Calculated properties

GdZn2 in Fd-3m, No. 227
functional: phonons alone in PBEsol, with the spins held in order, at 300 K
electronic mean free path ℓ (300 K, phonon scattering only): 4.0 nm
intrinsic (phonon-limited) resistivity ρ at 300 K: 52.32 μΩ·cm

Ce3Pt3Sb4 in I-43d, No. 220
functional: r2SCAN meta-GGA
bulk elastic modulus: 103 GPa

MnSeO3 in Pnma, No. 62
functional: r²SCAN+U
bulk elastic modulus: 88 GPa

BaTe3 in P-421m, No. 113
functional: r2SCAN meta-GGA
κ_lat along the a axis at 300 K from the phonon Boltzmann equation in r2SCAN: 0.59 W/mK
phonon thermal conductivity along b at 300 K from r²SCAN Boltzmann transport calculations: 0.59 W/mK
lattice thermal conductivity along [001] at 300 K obtained by solving the BTE with r2SCAN force constants: 0.69 W/mK
phonon MFP at 50% of cumulative κL at 300 K from the Boltzmann transport equation with r2SCAN: 7.1 nm
isotopically pure average lattice thermal conductivity at 300 K (r2SCAN, BTE): 0.62 W/mK
four-phonon scattering rate of heat-carrying phonons normalized to their total rate at 300 K (Boltzmann equation, r2SCAN functional): 10.2 %

BaLaCuO2(BO3) in P4bm, No. 100
functional: r2SCAN meta-GGA
bulk elastic modulus: 117 GPa

Mg3CdS4 in Pmn21, No. 31, temperature: 300, grain: 20
functional: Boltzmann equation in r²SCAN
direction-averaged lattice contribution to the thermal conductivity at 300 K from Boltzmann transport theory at the r2SCAN level: 8.67 W/mK
worst-direction phonon thermal conductivity kph at 300 K (Boltzmann transport, r2SCAN): 7.62 W/mK
κL,max/κL,min at 300 K (r2SCAN, BTE): 1.22
average frequency-normalised phonon linewidth at 300 K (Boltzmann transport, r2SCAN): 1.03 %
fraction of the phonon thermal conductivity carried by interband tunneling at 300 K (r2SCAN BTE): 2.26 %
r2SCAN orientationally averaged lattice thermal conductivity κ_lat for 20 nm grains at 300 K: 2.53 W/mK

Ga2TeSe2 in I41md, No. 109
functional: an independent-particle absorption spectrum (r²SCAN, shifted to HSE06's gap)
calculated absorption onset relative to the band gap: 0.32 eV
refractive-index anisotropy at 589 nm: 0.018
real refractive index (589 nm): 2.78

Sm2Fe4Co13 in R3m, No. 160
functional: r2SCAN meta-GGA
volumetric mass density: 8.63 g/cm3
E_hull (compound itself excluded from the hull): 58 meV/atom
density of states at the Fermi energy: 0.79 per eV per atom

Ti2Nb5Mo4 in C2/m, No. 12
functional: Meep, on r²SCAN
contrast for dense lines and spaces on the mask: 90.9 %
mask-induced best-focus difference between two pitches: 14.3 nm

Y3RuO6 (0001) surface in R-3, No. 148
functional: r2SCAN meta-GGA
ionization potential: 4.1 eV

cryolite-type Na3GaF6 (001) surface
functional: r2SCAN meta-GGA
surface energy γ: 0.6 J/m²

La4Cu3Sb8 in I-42m, No. 121
functional: r2SCAN meta-GGA
ρλ: 21.3 10⁻¹⁶ Ω m²
product of bulk resistivity and mean free path along the most favourable axis: 15.0 10⁻¹⁶ Ω m²
worst-axis ρλ product: 134.2 10⁻¹⁶ Ω m²
net transport spin polarization along the majority-spin direction: 0.00 %

ScNi3Si2 in Pmmn, No. 59
functional: r2SCAN meta-GGA
shear modulus: 61.1 GPa
E: 164 GPa

HgGeS in Pmmn, (011) surface
functional: r²SCAN+rVV10
E_vac − EF: 4.4 eV

Sr3Nd4O9 in Cc
functional: r²SCAN+rVV10
volumetric mass density: 6.68 g/cm3
E_hull (compound itself excluded from the hull): 26 meV/atom

scheelite-type NaSmMo2O8 in I-4, No. 82
functional: HSE06 hybrid DFT
mean atomic volume: 13 Å3/atom